Relaxed structures from a DFT study of Li on Ga's site at the perfect basal screw dislocation in GaN (P63mc)

They can include metastable forms and reference structures, such as a clean host or a free molecule. Learned potentials proposed many of the starting structures, and made any amorphous part.

The defect in the perfect supercell (Ga287LiN288, charge +1, net moment 3 μB), relaxed in r2SCAN:
576
Lattice="16.5425 -15.5511 0 16.5425 15.5511 0 0 0 12.7345" pbc="T T T"
Ga 14.7 -12.961 0
N 31.238 -0.642 0
Li 1.843 -0.052 0.027
Ga 29.401 -0.003 -0.001
Ga 14.702 12.954 0
N 15.614 -13.6 1.593
Ga 17.452 -12.977 1.604
N 11.946 -11.009 1.59
N 17.459 -11.009 1.593
Ga 15.617 -10.372 1.591
Ga 21.143 -10.372 1.593
N 10.109 -8.418 1.589
N 15.624 -8.42 1.589
N 21.138 -8.42 1.589
Ga 11.946 -7.779 1.589
Ga 17.462 -7.782 1.589
Ga 22.978 -7.78 1.589
N 6.433 -5.826 1.589
N 11.947 -5.826 1.589
N 17.462 -5.829 1.589
N 22.976 -5.828 1.589
Ga 10.109 -5.188 1.589
Ga 15.624 -5.189 1.589
Ga 21.138 -5.189 1.589
Ga 26.652 -5.189 1.589
N 4.594 -3.239 1.591
N 10.109 -3.235 1.589
N 15.624 -3.236 1.589
N 21.137 -3.236 1.589
N 26.651 -3.235 1.59
Ga 6.431 -2.595 1.588
Ga 11.948 -2.597 1.589
Ga 17.462 -2.597 1.589
Ga 22.975 -2.597 1.589
Ga 28.488 -2.597 1.591
N 6.443 -0.642 1.595
N 11.948 -0.643 1.589
N 17.462 -0.644 1.589
N 22.975 -0.644 1.59
N 28.485 -0.643 1.591
Ga 4.591 -0.002 1.587
Ga 10.111 -0.004 1.589
Ga 15.624 -0.005 1.589
Ga 21.137 -0.005 1.589
Ga 26.647 -0.004 1.589
Ga 32.165 -0.002 1.588
N 10.111 1.949 1.589
N 15.624 1.948 1.589
N 21.137 1.948 1.589
N 26.649 1.949 1.59
N 4.602 1.951 1.595
Ga 6.441 2.588 1.591
Ga 11.95 2.587 1.589
Ga 17.462 2.586 1.589
Ga 22.975 2.587 1.589
Ga 28.486 2.59 1.59
N 6.437 4.541 1.59
N 11.949 4.54 1.589
N 17.462 4.54 1.589
N 22.975 4.54 1.589
Ga 10.111 5.179 1.589
Ga 15.624 5.178 1.589
Ga 21.137 5.178 1.589
Ga 26.649 5.18 1.589
N 10.11 7.133 1.589
N 15.624 7.132 1.59
N 21.138 7.132 1.589
Ga 11.948 7.77 1.589
Ga 17.462 7.768 1.589
Ga 22.975 7.77 1.589
N 11.947 9.724 1.59
N 17.462 9.723 1.589
Ga 15.623 10.359 1.588
Ga 21.137 10.36 1.589
N 15.62 12.311 1.589
Ga 17.459 12.967 1.592
N 0.863 -0.67 1.679
N 18.383 -13.601 3.188
Ga 14.698 -12.963 3.186
N 14.702 -11.01 3.183
N 20.22 -11.009 3.182
Ga 12.863 -10.37 3.182
Ga 18.382 -10.372 3.185
N 12.866 -8.418 3.181
N 18.381 -8.42 3.181
N 23.896 -8.418 3.181
Ga 9.19 -7.78 3.181
Ga 14.703 -7.78 3.182
Ga 20.219 -7.78 3.182
N 9.19 -5.826 3.18
N 14.705 -5.828 3.181
N 20.219 -5.828 3.181
N 25.733 -5.827 3.181
Ga 7.352 -5.189 3.18
Ga 12.866 -5.188 3.181
Ga 18.381 -5.189 3.181
Ga 23.895 -5.188 3.181
N 7.352 -3.235 3.18
N 12.867 -3.235 3.181
N 18.381 -3.236 3.181
N 23.895 -3.235 3.181
N 29.408 -3.235 3.182
Ga 3.677 -2.596 3.182
Ga 9.191 -2.597 3.18
Ga 14.705 -2.597 3.181
Ga 20.219 -2.597 3.181
Ga 25.732 -2.597 3.182
N 3.679 -0.642 3.185
N 9.193 -0.643 3.181
N 14.705 -0.644 3.181
N 20.219 -0.644 3.181
N 25.731 -0.643 3.182
N 31.233 -0.643 3.189
Ga 1.842 -0.002 3.173
Ga 7.357 -0.001 3.186
Ga 12.868 -0.004 3.18
Ga 18.381 -0.005 3.181
Ga 23.892 -0.004 3.181
Ga 29.398 -0.001 3.182
N 7.356 1.95 3.183
N 12.868 1.948 3.181
N 18.381 1.948 3.181
N 23.894 1.948 3.181
N 29.403 1.95 3.183
Ga 3.678 2.59 3.183
Ga 9.195 2.589 3.182
Ga 14.706 2.587 3.181
Ga 20.218 2.587 3.181
Ga 25.731 2.588 3.182
N 9.193 4.541 3.181
N 14.705 4.54 3.181
N 20.219 4.54 3.181
N 25.732 4.541 3.181
Ga 7.356 5.18 3.182
Ga 12.868 5.179 3.181
Ga 18.381 5.178 3.181
Ga 23.894 5.179 3.181
N 12.867 7.133 3.181
N 18.381 7.132 3.181
N 23.894 7.133 3.181
Ga 9.192 7.771 3.181
Ga 14.705 7.769 3.181
Ga 20.219 7.768 3.181
N 14.705 9.724 3.182
N 20.219 9.722 3.181
Ga 12.866 10.362 3.181
Ga 18.382 10.359 3.18
N 18.383 12.312 3.183
Ga 14.704 12.955 3.181
N 15.623 -13.603 4.774
Ga 17.46 -12.962 4.777
N 11.946 -11.01 4.774
N 17.461 -11.01 4.774
Ga 15.622 -10.371 4.774
Ga 21.141 -10.37 4.774
N 10.109 -8.418 4.773
N 15.623 -8.419 4.773
N 21.138 -8.418 4.773
Ga 11.946 -7.779 4.773
Ga 17.461 -7.78 4.774
Ga 22.977 -7.779 4.773
N 6.433 -5.827 4.772
N 11.947 -5.827 4.772
N 17.462 -5.828 4.772
N 22.976 -5.827 4.773
Ga 10.109 -5.188 4.772
Ga 15.623 -5.189 4.772
Ga 21.138 -5.189 4.773
Ga 26.652 -5.188 4.773
N 4.596 -3.235 4.773
N 10.11 -3.235 4.772
N 15.624 -3.236 4.772
N 21.138 -3.236 4.773
N 26.652 -3.235 4.773
Ga 6.435 -2.596 4.772
Ga 11.948 -2.597 4.772
Ga 17.462 -2.597 4.773
Ga 22.975 -2.597 4.773
Ga 28.489 -2.597 4.774
N 0.919 -0.643 4.784
N 6.436 -0.643 4.773
N 11.949 -0.644 4.772
N 17.462 -0.644 4.773
N 22.975 -0.644 4.773
N 28.487 -0.644 4.776
Ga 4.6 -0.003 4.772
Ga 10.113 -0.004 4.773
Ga 15.624 -0.005 4.772
Ga 21.137 -0.005 4.773
Ga 26.647 -0.003 4.774
Ga 32.165 -0.004 4.772
N 10.112 1.949 4.773
N 15.624 1.948 4.773
N 21.137 1.948 4.773
N 26.649 1.949 4.774
N 4.598 1.95 4.773
Ga 6.436 2.59 4.773
Ga 11.95 2.588 4.773
Ga 17.462 2.587 4.773
Ga 22.975 2.587 4.773
Ga 28.486 2.589 4.775
N 6.435 4.542 4.773
N 11.949 4.541 4.773
N 17.462 4.54 4.773
N 22.975 4.54 4.773
Ga 10.112 5.18 4.773
Ga 15.624 5.178 4.773
Ga 21.137 5.178 4.773
Ga 26.65 5.18 4.773
N 10.11 7.133 4.773
N 15.624 7.133 4.773
N 21.138 7.132 4.773
Ga 11.949 7.771 4.773
Ga 17.462 7.769 4.773
Ga 22.976 7.771 4.773
N 11.948 9.725 4.773
N 17.462 9.725 4.773
Ga 15.624 10.363 4.772
Ga 21.138 10.361 4.772
N 15.624 12.318 4.773
Ga 17.463 12.954 4.772
N 18.384 -13.6 6.365
Ga 14.702 -12.963 6.365
N 14.703 -11.011 6.365
N 20.22 -11.009 6.364
Ga 12.865 -10.371 6.365
Ga 18.382 -10.37 6.364
N 12.866 -8.418 6.365
N 18.381 -8.418 6.365
N 23.896 -8.418 6.365
Ga 9.19 -7.78 6.365
Ga 14.703 -7.779 6.365
Ga 20.219 -7.779 6.365
N 9.19 -5.826 6.364
N 14.704 -5.827 6.364
N 20.219 -5.827 6.365
N 25.733 -5.826 6.365
Ga 7.353 -5.189 6.364
Ga 12.866 -5.188 6.364
Ga 18.381 -5.188 6.364
Ga 23.895 -5.188 6.365
N 7.353 -3.235 6.364
N 12.866 -3.235 6.364
N 18.381 -3.236 6.365
N 23.895 -3.235 6.365
N 29.41 -3.234 6.365
Ga 3.678 -2.597 6.364
Ga 9.192 -2.596 6.364
Ga 14.705 -2.597 6.364
Ga 20.218 -2.597 6.365
Ga 25.733 -2.597 6.365
N 3.681 -0.642 6.364
N 9.193 -0.643 6.364
N 14.705 -0.644 6.364
N 20.219 -0.644 6.365
N 25.732 -0.644 6.366
N 31.247 -0.643 6.367
Ga 1.849 0.002 6.363
Ga 7.357 -0.003 6.363
Ga 12.869 -0.004 6.364
Ga 18.381 -0.005 6.364
Ga 23.892 -0.004 6.365
Ga 29.407 -0.003 6.366
N 7.355 1.95 6.364
N 12.868 1.948 6.364
N 18.381 1.948 6.365
N 23.893 1.948 6.365
N 29.407 1.949 6.365
Ga 3.68 2.591 6.364
Ga 9.194 2.589 6.364
Ga 14.706 2.587 6.365
Ga 20.218 2.587 6.365
Ga 25.73 2.588 6.365
N 9.192 4.541 6.364
N 14.706 4.541 6.365
N 20.219 4.54 6.365
N 25.732 4.541 6.365
Ga 7.355 5.181 6.364
Ga 12.868 5.18 6.364
Ga 18.381 5.178 6.364
Ga 23.893 5.179 6.364
N 12.867 7.133 6.365
N 18.381 7.132 6.365
N 23.895 7.133 6.364
Ga 9.192 7.772 6.365
Ga 14.705 7.771 6.365
Ga 20.219 7.77 6.364
N 14.705 9.726 6.365
N 20.219 9.724 6.364
Ga 12.867 10.363 6.365
Ga 18.382 10.361 6.364
N 18.382 12.316 6.365
Ga 14.705 12.954 6.365
N 0.92 -0.644 7.949
N 15.623 -13.603 7.957
Ga 17.46 -12.961 7.953
N 11.946 -11.01 7.956
N 17.461 -11.01 7.955
Ga 15.622 -10.371 7.955
Ga 21.141 -10.37 7.954
N 10.109 -8.418 7.957
N 15.623 -8.419 7.956
N 21.139 -8.418 7.956
Ga 11.947 -7.779 7.956
Ga 17.461 -7.78 7.956
Ga 22.977 -7.779 7.956
N 6.434 -5.827 7.956
N 11.947 -5.826 7.956
N 17.462 -5.828 7.957
N 22.976 -5.827 7.957
Ga 10.109 -5.188 7.956
Ga 15.623 -5.188 7.956
Ga 21.138 -5.189 7.956
Ga 26.652 -5.188 7.957
N 4.597 -3.235 7.955
N 10.11 -3.235 7.956
N 15.624 -3.236 7.956
N 21.138 -3.236 7.957
N 26.652 -3.235 7.957
Ga 6.436 -2.597 7.955
Ga 11.948 -2.597 7.956
Ga 17.462 -2.597 7.957
Ga 22.975 -2.597 7.957
Ga 28.49 -2.597 7.957
N 6.438 -0.643 7.953
N 11.949 -0.644 7.956
N 17.462 -0.644 7.957
N 22.975 -0.644 7.957
N 28.489 -0.644 7.957
Ga 4.603 -0.002 7.952
Ga 10.113 -0.003 7.954
Ga 15.624 -0.005 7.956
Ga 21.137 -0.005 7.957
Ga 26.648 -0.003 7.957
Ga 32.166 -0.004 7.959
N 10.112 1.949 7.955
N 15.624 1.948 7.956
N 21.137 1.948 7.957
N 26.65 1.949 7.957
N 4.598 1.95 7.955
Ga 6.437 2.59 7.955
Ga 11.95 2.588 7.956
Ga 17.462 2.587 7.956
Ga 22.975 2.587 7.957
Ga 28.486 2.589 7.956
N 6.435 4.542 7.956
N 11.949 4.541 7.956
N 17.462 4.54 7.956
N 22.975 4.54 7.957
Ga 10.112 5.18 7.956
Ga 15.624 5.178 7.956
Ga 21.137 5.178 7.956
Ga 26.65 5.18 7.956
N 10.111 7.133 7.957
N 15.624 7.133 7.957
N 21.138 7.132 7.956
Ga 11.949 7.771 7.957
Ga 17.462 7.769 7.956
Ga 22.976 7.771 7.956
N 11.948 9.725 7.957
N 17.462 9.724 7.956
Ga 15.624 10.362 7.957
Ga 21.139 10.361 7.955
N 15.625 12.318 7.958
Ga 17.463 12.953 7.959
N 18.385 -13.6 9.541
Ga 14.698 -12.962 9.545
N 14.702 -11.01 9.547
N 20.22 -11.009 9.546
Ga 12.863 -10.37 9.548
Ga 18.383 -10.371 9.543
N 12.866 -8.418 9.548
N 18.381 -8.419 9.548
N 23.896 -8.418 9.548
Ga 9.19 -7.78 9.548
Ga 14.703 -7.78 9.547
Ga 20.22 -7.78 9.548
N 9.19 -5.826 9.548
N 14.705 -5.827 9.548
N 20.219 -5.828 9.549
N 25.733 -5.826 9.549
Ga 7.352 -5.189 9.547
Ga 12.866 -5.188 9.548
Ga 18.381 -5.189 9.548
Ga 23.895 -5.188 9.548
N 7.352 -3.235 9.548
N 12.867 -3.235 9.548
N 18.381 -3.236 9.548
N 23.895 -3.235 9.549
N 29.41 -3.234 9.55
Ga 3.679 -2.597 9.546
Ga 9.191 -2.597 9.548
Ga 14.705 -2.597 9.548
Ga 20.218 -2.597 9.549
Ga 25.732 -2.597 9.549
N 3.683 -0.642 9.541
N 9.194 -0.643 9.547
N 14.705 -0.644 9.548
N 20.219 -0.644 9.548
N 25.732 -0.643 9.549
N 31.238 -0.643 9.545
Ga 1.851 0.003 9.549
Ga 7.359 -0.001 9.54
Ga 12.868 -0.004 9.548
Ga 18.381 -0.005 9.548
Ga 23.893 -0.004 9.549
N 12.868 1.948 9.548
N 18.381 1.948 9.548
N 23.894 1.948 9.549
N 29.404 1.95 9.549
N 7.357 1.95 9.545
Ga 3.68 2.591 9.546
Ga 9.195 2.589 9.547
Ga 14.706 2.587 9.548
Ga 20.218 2.587 9.548
Ga 25.731 2.588 9.549
N 9.193 4.541 9.548
N 14.705 4.54 9.548
N 20.219 4.54 9.548
N 25.732 4.541 9.548
Ga 7.356 5.181 9.547
Ga 12.868 5.179 9.548
Ga 18.381 5.178 9.548
Ga 23.894 5.179 9.548
N 12.867 7.133 9.549
N 18.381 7.132 9.548
N 23.895 7.133 9.548
Ga 9.192 7.771 9.548
Ga 14.705 7.769 9.549
Ga 20.219 7.768 9.548
N 14.705 9.724 9.548
N 20.22 9.722 9.547
Ga 12.866 10.362 9.549
Ga 18.382 10.357 9.548
N 18.385 12.311 9.547
Ga 29.399 -0.001 9.551
Ga 14.706 12.954 9.551
N 0.862 -0.675 11.039
N 15.615 -13.6 11.139
Ga 17.453 -12.975 11.126
N 11.946 -11.009 11.14
N 17.458 -11.008 11.135
Ga 15.617 -10.372 11.139
Ga 21.143 -10.372 11.136
N 10.109 -8.418 11.14
N 15.623 -8.42 11.14
N 21.138 -8.42 11.14
Ga 11.946 -7.779 11.14
Ga 17.462 -7.782 11.141
Ga 22.978 -7.78 11.14
N 6.433 -5.827 11.14
N 11.947 -5.826 11.14
N 17.462 -5.829 11.14
N 22.976 -5.828 11.14
Ga 10.109 -5.188 11.14
Ga 15.624 -5.189 11.14
Ga 21.138 -5.189 11.14
Ga 26.652 -5.189 11.14
N 4.595 -3.24 11.136
N 10.109 -3.235 11.14
N 15.624 -3.236 11.14
N 21.137 -3.236 11.14
N 26.651 -3.235 11.141
Ga 6.432 -2.595 11.139
Ga 11.948 -2.597 11.14
Ga 17.462 -2.597 11.14
Ga 22.975 -2.597 11.14
Ga 28.488 -2.597 11.141
N 6.446 -0.643 11.131
N 11.948 -0.643 11.14
N 17.462 -0.644 11.14
N 22.975 -0.644 11.14
N 28.486 -0.643 11.141
Ga 4.594 -0.002 11.138
Ga 10.111 -0.004 11.139
Ga 15.624 -0.005 11.14
Ga 21.137 -0.005 11.14
Ga 26.647 -0.004 11.141
Ga 32.159 0.002 11.149
N 10.111 1.949 11.139
N 15.624 1.948 11.14
N 21.137 1.948 11.14
N 26.65 1.949 11.141
N 4.604 1.951 11.133
Ga 6.442 2.589 11.137
Ga 11.95 2.587 11.14
Ga 17.462 2.586 11.14
Ga 22.975 2.587 11.14
Ga 28.486 2.59 11.141
N 6.437 4.541 11.139
N 11.949 4.54 11.14
N 17.462 4.54 11.14
N 22.975 4.54 11.14
Ga 10.111 5.18 11.14
Ga 15.624 5.178 11.14
Ga 21.137 5.178 11.14
Ga 26.649 5.18 11.14
N 10.11 7.133 11.14
N 15.624 7.132 11.14
N 21.138 7.132 11.14
Ga 11.948 7.771 11.14
Ga 17.462 7.768 11.141
Ga 22.976 7.77 11.14
N 11.947 9.725 11.14
N 17.462 9.723 11.141
Ga 15.623 10.358 11.142
Ga 21.137 10.359 11.139
N 15.621 12.311 11.143
Ga 17.463 12.957 11.141
N 18.381 -13.472 12.731
N 14.702 -11.009 12.732
N 20.225 -11.009 12.731
Ga 12.862 -10.37 12.732
Ga 18.381 -10.382 12.731
N 12.866 -8.418 12.732
N 18.381 -8.426 12.732
N 23.896 -8.419 12.732
Ga 9.19 -7.779 12.732
Ga 14.703 -7.78 12.732
Ga 20.219 -7.782 12.732
N 9.19 -5.826 12.732
N 14.705 -5.828 12.732
N 20.218 -5.829 12.732
N 25.733 -5.827 12.732
Ga 7.352 -5.188 12.731
Ga 12.866 -5.188 12.732
Ga 18.381 -5.189 12.732
Ga 23.895 -5.189 12.732
N 7.351 -3.234 12.731
N 12.867 -3.236 12.732
N 18.381 -3.236 12.732
N 23.894 -3.236 12.732
N 29.407 -3.235 12.733
Ga 3.677 -2.583 12.73
Ga 9.19 -2.597 12.732
Ga 14.705 -2.597 12.732
Ga 20.219 -2.597 12.732
Ga 25.732 -2.597 12.732
N 3.777 -0.668 12.727
N 9.191 -0.643 12.731
N 14.705 -0.644 12.732
N 20.219 -0.644 12.732
N 25.73 -0.644 12.732
Ga 7.352 -0.005 12.73
Ga 12.868 -0.005 12.732
Ga 18.381 -0.005 12.732
Ga 23.892 -0.005 12.732
N 7.354 1.948 12.731
N 12.867 1.948 12.732
N 18.381 1.948 12.732
N 23.893 1.948 12.732
N 29.406 1.95 12.733
Ga 3.695 2.575 12.731
Ga 9.194 2.587 12.732
Ga 14.706 2.587 12.732
Ga 20.218 2.586 12.732
Ga 25.73 2.588 12.732
N 9.192 4.54 12.732
N 14.705 4.54 12.732
N 20.219 4.54 12.732
N 25.732 4.541 12.732
Ga 7.355 5.18 12.732
Ga 12.868 5.178 12.732
Ga 18.381 5.177 12.732
Ga 23.893 5.179 12.732
N 12.866 7.132 12.732
N 18.381 7.131 12.732
N 23.894 7.133 12.732
Ga 9.192 7.771 12.732
Ga 14.705 7.768 12.732
Ga 20.219 7.768 12.732
N 14.703 9.722 12.732
N 20.218 9.723 12.731
Ga 12.866 10.362 12.732
Ga 18.381 10.361 12.733
N 18.381 12.318 12.733
